First-principles data

## tetragonal lead titanate [P4mm, no. 99], Rh-for-Ti substitution
r2SCAN results
r_min(Rh–O), charge state q = +2: 1.80 Å
Δr(Rh) from the lattice site, q = +2: 0.34 Å
r_min(Rh–O), charge state q = +1: 1.78 Å
Δr(Rh) from the lattice site, q = +1: 0.31 Å
r_min(Rh–O), charge state q = 0: 1.87 Å
Δr(Rh) from the lattice site, q = 0: 0.31 Å

## cubic perovskite strontium titanate, Rh-for-Ti substitution
HSE06 results
r_min(Rh–O), charge state q = +2: 1.90 Å
Δr(Rh) from the lattice site, q = +2: 0.00 Å
r_min(Rh–O), charge state q = +1: 1.86 Å
Δr(Rh) from the lattice site, q = +1: 0.00 Å
r_min(Rh–O), charge state q = 0: 1.95 Å
Δr(Rh) from the lattice site, q = 0: 0.00 Å